{"compound": "CoNiCu4", "space_group": "P3m1", "system": "(11-20) surface, 6.2 Å film", "method": "AM05", "D(E) averaged from about 0.2 eV below to about 0.2 eV above EF [states/eV per atom]": 0.763, "spin polarization P close to the Fermi level [%]": -55.25, "largest local magnetic moment (spin contribution) [μB]": 1.874}
{"compound": "TiPd4Al3", "space_group": "R-3m", "system": "Zn substituting for Al (site 1 of 2), 1 in 12", "method": "mBEEF", "D(E) averaged from about 0.4 eV below to about 0.4 eV above EF [states/eV per atom]": 0.465}
{"compound": "CoCu4 (0001)", "space_group": "R-3m", "system": "slab thickness = 10.3 Å", "method": "MEAM (force field)", "γ_surf [J/m2]": 1.2}
{"compound": "Ir2RhNiAl4", "space_group": "P4mm", "system": "neutral nickel-on-iridium antisite defect (Ni_Ir) (8-fold site), supercell of 32 atoms", "method": "GGA-PBEsol", "D(E) averaged from about 0.4 eV below to about 0.4 eV above EF [states/eV per atom]": 0.352}
{"compound": "Ti2MoCo", "space_group": "Fm-3m", "system": "Sc substituting for Ti, 1 in 16", "method": "r2SCAN+SOC", "D(E) averaged from about 0.4 eV below to about 0.4 eV above EF [states/eV per atom]": 0.933}
{"compound": "Rb3O4F (100)", "space_group": "I4/mmm", "system": "slab thickness = 6.1 Å", "method": "r2SCAN+D3(BJ)", "D(E) averaged from about 0.2 eV below to about 0.2 eV above EF [states/eV per atom]": 1.707}
{"compound": "La5Ga2", "space_group": "C2/c", "system": "(001) surface, 4.3 Å film", "method": "r²SCAN", "work function φ [eV]": 2.8}
{"compound": "TiW2NbO8", "space_group": "Pmmm", "system": "neutral tungsten-site vacancy (V_W) (site 2 of 2), supercell of 36 atoms", "method": "r²SCAN", "average nearest-neighbor outward relaxation at the defect site [Å]": 0.133, "max. displacement of host atoms [Å]": 0.281}
{"compound": "D022 VPd3 (100)", "space_group": "I4/mmm", "system": "slab thickness = 7.6 Å", "method": "r²SCAN", "remark": "not the ground state", "D(E) averaged from about 0.2 eV below to about 0.2 eV above EF [states/eV per atom]": 0.727, "spin polarization P close to the Fermi level [%]": 35.35, "largest local magnetic moment (spin contribution) [μB]": 1.873}
{"compound": "potassium difluorodioxoiodate", "space_group": "Pca2_1", "system": "Ir at the I position, 1 in every 4 substituted", "method": "LDA", "remark": "doubtful: the moment doesn't fit the electron count, so bands are partly filled on this k-mesh", "total magnetic moment per cell [μB]": 0.635, "largest local magnetic moment (spin contribution) [μB]": 0.302}
{"compound": "YIn6", "system": "film, in (100) orientation,, about 10 Å thick, with tin in place of the outermost indium", "method": "HSE06", "D(E) averaged from about 0.2 eV below to about 0.2 eV above EF [states/eV per atom]": 0.396}
{"compound": "LaAlWO6", "space_group": "P312", "method": "HISS+SOC", "effective mass of electrons [mₑ]": 1.24}
{"compound": "CdFe2O4", "space_group": "I4_1/amd", "system": "neutral oxygen self-interstitial (O_i), pure-element reservoirs, 28-atom supercell", "method": "r2SCAN+rVV10", "defect formation energy [eV]": 1.4}
{"compound": "KNaPuCl6", "space_group": "Cm", "method": "GGA-PBEsol", "mean K–neighbor distance (5 nearest neighbors) [Å]": 3.121, "mean Na–neighbor distance (5 nearest neighbors) [Å]": 2.898}
{"compound": "K2AgAuZrTe4", "space_group": "C222", "method": "SevenNet-l3i5 (machine-learned potential)", "formation energy [eV per atom]": -0.8}
{"compound": "LaIrAl3", "space_group": "I4mm", "system": "(100) surface, 10.7 Å film", "method": "HSE06", "D(E) averaged from about 0.2 eV below to about 0.2 eV above EF [states/eV per atom]": 0.554}
{"compound": "Pd6AuSb2", "space_group": "C2/m", "system": "neutral palladium-site vacancy (V_Pd) (next to 1 Au, 8 Pd and 3 Sb), supercell of 36 atoms", "method": "r²SCAN", "average nearest-neighbor outward relaxation at the defect site [Å]": -0.058, "max. displacement of host atoms [Å]": 0.559}
{"compound": "CaAuAgIn", "space_group": "F-43m", "method": "GGA-PBEsol", "D(E) averaged from about 0.4 eV below to about 0.4 eV above EF [states/eV per atom]": 0.390}
{"compound": "IrPTe (001)", "space_group": "P2_13", "system": "slab thickness = 15.1 Å", "method": "HSE06", "VBM depth below vacuum [eV]": 5.3}
{"compound": "SrPdF6", "space_group": "R-3", "system": "neutral hydrogen interstitial defect (H_i), pure-element reservoirs, 32-atom supercell", "method": "HSE06", "remark": "doubtful: it includes the strain energy of another functional's geometry", "defect formation energy [eV]": -1.2}
{"compound": "TaPt2Si3", "space_group": "Pmc2_1", "method": "GGA-PBEsol", "formation energy [eV per atom]": -0.7}
{"compound": "SiGe (010)", "space_group": "Fmmm", "system": "H-terminated 14.3 Å slab", "method": "r²SCAN", "theoretical Eg [eV]": 0.6, "lab value": "Si0.5Ge0.5 (alloy, amorphous): optical gap = 1.45 eV (film, hydrogenated a-Si,Ge:H, about 50 at.% Ge, glow discharge, Tauc plot)"}
{"compound": "β-CuI", "space_group": "P-3m1", "system": "freestanding sheet, 3-layer", "method": "SCAN", "electron affinity (EA) [eV]": 2.8, "lab value": "CuI (F-43m): electron affinity = 3 eV"}
{"compound": "TiSi4C5", "space_group": "I-4", "system": "neutral silicon-on-carbon antisite defect (Si_C) (next to 4 Si), pure-element reservoirs, 40-atom supercell", "method": "AM05", "remark": "doubtful: it includes the strain energy of another functional's geometry", "defect formation energy [eV]": 2.6}